Simulation summary

Q: What does r²SCAN+rVV10 give for ZnInTe in Pm?
A: The net spin moment is 0.00 μ_B/atom.

Task: estimate the r²SCAN+rVV10 result for VGa2CoTe6 in P2_1/m, no. 11.
Answer: net spin moment 0.00 μ_B/atom

Q: What does r2SCAN give for VHf2N4 in P-1, no. 2 (remark: the magnetic order is undecided)?
A: The net spin moment is 0.00 μ_B/atom.

Task: estimate the r2SCAN result for LiMg2VNi2 in I41/amd.
Answer: net spin moment 0.10 μ_B/atom

Task: estimate the r2SCAN result for Co2Ni3In in P4mm.
Answer: net spin moment 0.78 μ_B/atom

Q: What does r2SCAN give for Al2ZnRhMn in I4mm, no. 107?
A: The net spin moment is 0.00 μ_B/atom.

Task: estimate the r2SCAN result for Au3Pd4V2 in Immm, no. 71.
Answer: net spin moment 0.00 μ_B/atom

Task: estimate the r²SCAN+rVV10 result for ScGa2CrSe6 in R-3m.
Answer: net spin moment 0.27 μ_B/atom

Task: estimate the r²SCAN+rVV10 result for Cu2AgPO4 in P-1, no. 2.
Answer: net spin moment 0.01 μ_B/atom

Task: estimate the r2SCAN result for Ba5P2F4 in P3m1, no. 156.
Answer: net spin moment 0.00 μ_B/atom

Task: estimate the r²SCAN+rVV10 result for MgSi2Se5 in P2_1, no. 4.
Answer: net spin moment 0.00 μ_B/atom

Q: What does r2SCAN give for Ag2SiO5 in C2/m, no. 12?
A: The net spin moment is 0.00 μ_B/atom.

Task: estimate the r2SCAN result for nitinol in R3m, no. 160.
Answer: net spin moment 0.00 μ_B/atom

Task: estimate the r2SCAN result for Tc2Ti2Li2O9 in P-3c1, no. 165.
Answer: net spin moment 0.00 μ_B/atom

Task: estimate the r²SCAN+rVV10 result for MoCsO3F in I-42m, no. 121.
Answer: net spin moment 0.00 μ_B/atom

Task: estimate the r²SCAN+U result for VMgSi2O6 in C2/c, no. 15.
Answer: net spin moment 0.00 μ_B/atom

Q: What does r²SCAN+U give for MoFeF7 in Imma, no. 74?
A: The net spin moment is 0.00 μ_B/atom.

Task: estimate the r²SCAN+U result for NiSc2O5 in Cmcm (remark: the magnetic order is undecided).
Answer: net spin moment 0.00 μ_B/atom

Q: What does r2SCAN give for ZrMn3N3 in P6_3/mmc, no. 194?
A: The net spin moment is 0.62 μ_B/atom.

Q: What does r2SCAN give for GaAg3SrSe4 in Fdd2, no. 43?
A: The net spin moment is 0.00 μ_B/atom.

Task: estimate the r2SCAN result for Pt3IrPr2 in P4_332, no. 212 (remark: 4f moments left out).
Answer: net spin moment 0.00 μ_B/atom

Task: estimate the r2SCAN result for K4BN2Cl in P6_3/mmc, no. 194.
Answer: net spin moment 0.00 μ_B/atom

Task: estimate the r²SCAN+rVV10 result for Cu2Ni3S4 in R3m.
Answer: net spin moment 0.00 μ_B/atom

Q: What does r2SCAN give for PdNb9As7 in P-6, no. 174?
A: The net spin moment is 0.00 μ_B/atom.